compound	symmetry	case	functional	remark	result
Ca2Ir2Si	C2/c	r2SCAN-relaxed structure, b < c < a	LAK	-	product ρλ of resistivity and mean free path (constant mean free path, from the conductivity's mean over directions) 40.3 ×10⁻¹⁶ Ω m²
AgMo6S8 Chevrel phase	-	cell and coordinates from the r²SCAN meta-GGA	r2SCAN	-	product ρλ of resistivity and mean free path (constant mean free path, along a) 37.7 ×10⁻¹⁶ Ω m²; product ρλ of resistivity and mean free path (constant mean free path, along c) 28.3 ×10⁻¹⁶ Ω m²; product ρλ of resistivity and mean free path (constant mean free path, from the conductivity's mean over directions) 34.0 ×10⁻¹⁶ Ω m²
Re2C	P6_3/mmc	-	r2SCAN	not checked against measurements	product ρλ of resistivity and mean free path (constant mean free path, along a) 16.1 ×10⁻¹⁶ Ω m²; product ρλ of resistivity and mean free path (constant mean free path, along c) 6.73 ×10⁻¹⁶ Ω m²; product ρλ of resistivity and mean free path (constant mean free path, averaged over directions) 11.0 ×10⁻¹⁶ Ω m²
Re2N	P63/mmc	r2SCAN structure	PBEsol	-	product ρλ of resistivity and mean free path (constant mean free path, along a) 9.85 ×10⁻¹⁶ Ω m²; product ρλ of resistivity and mean free path (constant mean free path, along c) 11.0 ×10⁻¹⁶ Ω m²; product ρλ of resistivity and mean free path (constant mean free path, from the conductivity's mean over directions) 10.2 ×10⁻¹⁶ Ω m²
Hf2Be17	R-3m	r2SCAN structure	LAK	-	product ρλ of resistivity and mean free path (constant mean free path, along a) 18.2 ×10⁻¹⁶ Ω m²; product ρλ of resistivity and mean free path (constant mean free path, along c) 18.3 ×10⁻¹⁶ Ω m²; product ρλ of resistivity and mean free path (constant mean free path, from the conductivity's mean over directions) 18.2 ×10⁻¹⁶ Ω m²
La4Rh3	I-43d	r2SCAN structure	r2SCAN	-	product ρλ of resistivity and mean free path (constant mean free path) 25.2 ×10⁻¹⁶ Ω m²
BaMo3Se3	P6_3/m	cell and coordinates from the r²SCAN meta-GGA	PBEsol	-	product ρλ of resistivity and mean free path (constant mean free path, along a) 75.2 ×10⁻¹⁶ Ω m²; product ρλ of resistivity and mean free path (constant mean free path, along c) 14.5 ×10⁻¹⁶ Ω m²; product ρλ of resistivity and mean free path (constant mean free path, from the conductivity's mean over directions) 31.4 ×10⁻¹⁶ Ω m²
LaCu4P3	P4/nmm	cell and coordinates from the r²SCAN meta-GGA	r2SCAN	-	product ρλ of resistivity and mean free path (constant mean free path, along a) 30.2 ×10⁻¹⁶ Ω m²; product ρλ of resistivity and mean free path (constant mean free path, along c) 39.0 ×10⁻¹⁶ Ω m²; product ρλ of resistivity and mean free path (constant mean free path, from the conductivity's mean over directions) 32.7 ×10⁻¹⁶ Ω m²
ε-NiIn	-	cell and coordinates from the r²SCAN meta-GGA	PBEsol	-	product ρλ of resistivity and mean free path (constant mean free path, along a) 30.7 ×10⁻¹⁶ Ω m²; product ρλ of resistivity and mean free path (constant mean free path, along c) 6.08 ×10⁻¹⁶ Ω m²; product ρλ of resistivity and mean free path (constant mean free path, from the conductivity's mean over directions) 13.1 ×10⁻¹⁶ Ω m²
gamma TiAl	-	-	LAK	not checked against measurements	product ρλ of resistivity and mean free path (constant mean free path, along a) 8.62 ×10⁻¹⁶ Ω m²; product ρλ of resistivity and mean free path (constant mean free path, along c) 10.5 ×10⁻¹⁶ Ω m²; product ρλ of resistivity and mean free path (constant mean free path, averaged over directions) 9.16 ×10⁻¹⁶ Ω m²
HfBe2	P6/mmm	cell and coordinates from the r²SCAN meta-GGA	LAK	the lattice has imaginary phonons at 295 K in one or more functionals	product ρλ of resistivity and mean free path (constant mean free path, along a) 10.0 ×10⁻¹⁶ Ω m²; product ρλ of resistivity and mean free path (constant mean free path, along c) 7.25 ×10⁻¹⁶ Ω m²; product ρλ of resistivity and mean free path (constant mean free path, from the conductivity's mean over directions) 8.89 ×10⁻¹⁶ Ω m²
MoZn7	Fm-3m	cell and coordinates from the r²SCAN meta-GGA	r2SCAN	-	product ρλ of resistivity and mean free path (constant mean free path) 16.5 ×10⁻¹⁶ Ω m²